DFT-HSE06 gives orthorhombic magnesium beryllium hydride MgBeH4 in Cmcm a theoretical smallest valence-to-conduction band separation at the same k-point of 4.61 eV and a volumetric mass density of 1.16 g/cm^3. r2SCAN+rVV10 gives orthorhombic cesium silver mercury telluride CsAgHgTe2 in Pnma (nonmagnetic calculation) a theoretical smallest valence-to-conduction band separation at the same k-point of 0.29 eV. HSEsol predicts that monoclinic HfBrCl in P21/m has a theoretical smallest valence-to-conduction band separation at the same k-point of 1.15 eV, a volumetric mass density of 6.48 g/cm^3 and a decomposition energy (negative if stable) of 79 meV per atom. DFT-HSE06 gives monoclinic copper scandium sulfide Cu5ScS4 in Pm a theoretical smallest valence-to-conduction band separation at the same k-point of 1.64 eV. DFT-r2SCAN gives rhombohedral Li2IBr in R-3m a theoretical smallest valence-to-conduction band separation at the same k-point of 4.37 eV. DFT-HSE06 predicts that cubic perovskite rubidium trifluorocadmate has a theoretical smallest valence-to-conduction band separation at the same k-point of 6.86 eV, a volumetric mass density of 4.82 g/cm^3 and a decomposition energy (negative if stable) of -15 meV per atom. Experiment gives it a density of 4.971 g/cm³ (perovskite (cubic), 298 K, X-ray). DFT-HSE06 predicts that PbLu2Se4 in C2/m has a theoretical smallest valence-to-conduction band separation at the same k-point of 2.69 eV. DFT-HSE06 predicts that rhombohedral strontium lutetium hafnium oxide SrLu2HfO6 in R3 has a theoretical smallest valence-to-conduction band separation at the same k-point of 6.11 eV. DFT-HSE06 gives tetragonal lithium rhenium fluoride LiReF8 in P4/nnc a theoretical smallest valence-to-conduction band separation at the same k-point of 3.66 eV. DFT-HSE06 predicts that cubic rubidium hexachlorotechnetate (Rb2TcCl6) in Fm-3m has a theoretical smallest valence-to-conduction band separation at the same k-point of 3.31 eV. DFT-r2SCAN predicts that LaPaO4 in R-3m has a theoretical smallest valence-to-conduction band separation at the same k-point of 3.86 eV. DFT-HSE06 predicts that cubic copper tantalum sulfide (Cu3TaS4) in P-43m has a theoretical smallest valence-to-conduction band separation at the same k-point of 2.02 eV. r2SCAN+rVV10 predicts that (H3O)I·H2O in Pmc21 has a theoretical smallest valence-to-conduction band separation at the same k-point of 4.33 eV. r2SCANh predicts that BaSrNH in R3m has a theoretical smallest valence-to-conduction band separation at the same k-point of 2.66 eV, a volumetric mass density of 4.58 g/cm^3 and a decomposition energy (negative if stable) of 8 meV per atom. r2SCAN+U+rVV10 predicts that tetragonal vanadium(IV) fluoride (VF4) in I41md has a theoretical smallest valence-to-conduction band separation at the same k-point of 1.64 eV. DFT-HSE06 gives monoclinic Rb3(OH)3·2H2O in Cm a theoretical smallest valence-to-conduction band separation at the same k-point of 4.94 eV. DFT-HSE06 gives rhombohedral calcium fluosilicate (CaSiF6) in R-3 a theoretical smallest valence-to-conduction band separation at the same k-point of 9.72 eV, a volumetric mass density of 2.49 g/cm^3 and a decomposition energy (negative if stable) of -68 meV per atom. Measurements on CaSiF6 (phase not stated) find a density of 2.662 g/cm³ (290.7 K). DFT-HSE06 gives hexagonal barium beryllium oxide BaBe2O3 in P6/mmm a theoretical smallest valence-to-conduction band separation at the same k-point of 3.62 eV and a volumetric mass density of 4.13 g/cm^3. DFT-HSE06 gives tetragonal sodium zinc gold oxide NaZnAuO2 in P4/nmm a theoretical smallest valence-to-conduction band separation at the same k-point of 1.67 eV, a volumetric mass density of 6.12 g/cm^3 and a decomposition energy (negative if stable) of 333 meV per atom. r2SCAN+rVV10 predicts that Pb4HgS5 in Amm2 has a theoretical smallest valence-to-conduction band separation at the same k-point of 0.73 eV. r2SCAN+U gives monoclinic lithium iron oxide Li10Fe9O19 in C2/m a theoretical smallest valence-to-conduction band separation at the same k-point of 0.66 eV. DFT-HSE06 predicts that triclinic lithium holmium fluoride Li2Ho3F11 in P1 (remark: 4f levels left out) has a theoretical smallest valence-to-conduction band separation at the same k-point of 9.34 eV. DFT-HSE06 predicts that rhombohedral yttrium indium telluride YInTe2 in R-3m has a theoretical smallest valence-to-conduction band separation at the same k-point of 1.24 eV. DFT-HSE06 gives CaMgAsH in P4/nmm a theoretical smallest valence-to-conduction band separation at the same k-point of 1.96 eV. DFT-r2SCAN predicts that trigonal HgBF4 in P3m1 has a theoretical smallest valence-to-conduction band separation at the same k-point of 2.52 eV. DFT-HSE06 predicts that tetragonal lithium lead niobium oxide LiPb2NbO5 in P4mm has a theoretical smallest valence-to-conduction band separation at the same k-point of 3.12 eV. DFT-HSE06 predicts that tetragonal copper monoxide (CuO) in P42/mmc has a theoretical smallest valence-to-conduction band separation at the same k-point of 3.09 eV. DFT-HSE06 predicts that rhombohedral rubidium polyphosphate (RbPO3) in R3m has a theoretical smallest valence-to-conduction band separation at the same k-point of 6.53 eV, a volumetric mass density of 2.64 g/cm^3 and a decomposition energy (negative if stable) of 34 meV per atom. DFT-HSE06 gives monoclinic AuRbBr3Cl in C2 a theoretical smallest valence-to-conduction band separation at the same k-point of 2.50 eV. DFT-HSE06 predicts that monoclinic B5CN in C2 has a theoretical smallest valence-to-conduction band separation at the same k-point of 2.78 eV. DFT-HSE06 gives KLiBe2As2 in P-3m1 a theoretical smallest valence-to-conduction band separation at the same k-point of 2.33 eV. DFT-HSE06 predicts that orthorhombic copper dichloride (CuCl2) in Pnnm has a theoretical smallest valence-to-conduction band separation at the same k-point of 3.20 eV.